CaSi2Se2 (No. 164) by DFT-HSE06 -> calculated minimum direct band gap 1.13 eV, calculated E_g (with SOC) 1.02 eV
Mg2Hf2PdCdB6 (No. 156) by phonons alone in r²SCAN, at 300 K -> electron λ_mfp (300 K, r2SCAN) 13.3 nm
SiSe2 (Ibam) by HSE06+D3 -> calculated E_g 2.45 eV [experiment: SiSe2 (phase not stated): band gap 2.4 eV]
BiSiSe2 (No. 166) by r²SCAN+rVV10, from the Fermi surface -> ⟨ω_p⟩ 4.92 eV
Zr4O5N2 (C2/c) by DFT-r2SCAN -> shear modulus 68.3 GPa, elastic modulus 174 GPa
zircon-type lutetium orthovanadate(310) surface by DFT-r2SCAN -> γ_surf 0.85 J m-2
copper(I) vanadate (No. 121) by r²SCAN+U -> enthalpy of formation -1.28 eV/atom
Y2TaIr2PtSb3(001) surface (No. 119) by DFT-r2SCAN -> workfunction 3.29 eV
W4B4Se11S (No. 164) by r²SCAN+rVV10 -> bulk elastic modulus 52 GPa
SiO2 (R32) by DFT-r2SCAN -> ε(0) 3.4 [experiment: SiO2 (phase not stated): static permittivity 3.9]
Mg2BN2Cl (No. 166) by DFT-HSE06 -> calculated minimum direct band gap 4.40 eV
copper zinc silicon selenide (No. 82), temperature: 300 by DFT-r2SCAN -> lattice thermal conductivity along the most conductive direction at 300 K (BTE, r2SCAN) 5.15 W/(m·K), κ_L (avg., isotopically pure, 300 K, r2SCAN-BTE) 5.07 W/(m·K), Γ_4ph/Γ_total of heat-carrying phonons at 300 K (r2SCAN, BTE) 14.6 %, Λ_50 at 300 K (phonon BTE, r2SCAN) 143.8 nm, a-axis lattice thermal conductivity at 300 K (r2SCAN, phonon BTE) 4.97 W/(m·K), phonon thermal conductivity along b at 300 K from r²SCAN Boltzmann transport calculations 4.97 W/(m·K)